Compound & Space group & Theory & Result \\
\hline
ScInTe$_3$ & Fddd & r2SCAN & magnetization M 0.00 μB/atom \\
Li$_2$Si$_3$O$_7$ & C2 & r2SCAN & calculated electronic band gap 5.37 eV \\